sX-LDA predicts that the (110) surface of GaInAs2 in Pmc21 (7.2 Å film) has an ionization potential (IP) of 5.5 eV. HSE06+D3 gives indium aluminum gallium selenide (In2AlGa3Se6) in Cm a ρ of 4.829 g/cm^3, a nearest-neighbor distance averaged over all atoms of 2.475 Å, a unit cell dimension a of 17.22 Å, a lattice parameter b of 3.836 Å, a length of lattice vector c of 10.22 Å and a β (conventional cell) of 106.8 deg. GGA-PBEsol gives Ge4P5N3 in R3 an average volume per atom of 14 A^3/atom. r²SCAN predicts that Sc2HfP2 in P4/mbm has a D(E) averaged from about 0.4 eV below to about 0.4 eV above E_F of 0.642 states/eV per atom. GGA-PBEsol gives the (001) surface of TiPt intermetallic in Pnma (8.2-Å-thick slab) a D(E) averaged from about 0.2 eV below to about 0.2 eV above E_F of 0.931 states/eV per atom. r²SCAN gives B at the C position (site 1 of 2) in Ti4C3As in P63/mmc (16.7% B-doped) a unit cell dimension a of 3.155 Å, a length of lattice vector c of 22.05 Å, an average distance from the impurity site to the 6 nearest atoms of 2.250 Å and a change in cell volume per atom of 1.482 %. r²SCAN predicts that ZrRb2Cl4Br2 in C2/m (remark: doubtful) has a hole effective mass (harmonic mean over directions) of 1.678 m_e. GGA-PBEsol predicts that B at the C position in monoclinic BaCO3 (1/8 substitution) has a total magnetic moment per cell of 0.980 μ_B and a max. atomic spin moment m_s of 0.187 μ_B.